First-principles data

Compound, Space group, Case, Functional, Hole density-of-states effective mass (HSE06) [m0]
BaHfN2, #129, -, "HSE06 with spin-orbit coupling where it matters, at 300 K", 0.97
AlSb, -, -, "HSE06 with spin-orbit coupling where it matters, at 300 K", 0.61
S3SbTl3, #160, -, "HSE06 with spin-orbit coupling where it matters, at 300 K", 1.44
Cl3GeTl, #19, -, "HSE06 with spin-orbit coupling where it matters, at 300 K", 1.49
CH3NH3TlGe2Cl6, P1, carriers: holes, "HSE06 with spin-orbit coupling where it matters, at 300 K", 0.97
Zn3BeSe4, P-4m2, -, "HSE06 with spin-orbit coupling where it matters, at 300 K", 0.50
AlInP2, #31, -, "HSE06 with spin-orbit coupling where it matters, at 300 K", 0.67
orthorhombic GeN2Zn, #33, carriers: holes, "HSE06 with spin-orbit coupling where it matters, at 300 K", 1.57
BeCdTe2, #26, -, "HSE06 with spin-orbit coupling where it matters, at 300 K", 0.41
Cd2MgSe3, #36, carriers: holes, "HSE06 with spin-orbit coupling where it matters, at 300 K", 1.19
AlIn2Mg3P3Se3, #31, carriers: holes, "HSE06 with spin-orbit coupling where it matters, at 300 K", 1.49
PbI2, Pnnm, -, "HSE06 with spin-orbit coupling where it matters, at 300 K", 1.33
In3S4Ta, #217, -, "HSE06 with spin-orbit coupling where it matters, at 300 K", 10.33
InMg4PTe4, #36, carriers: holes, "HSE06 with spin-orbit coupling where it matters, at 300 K", 1.08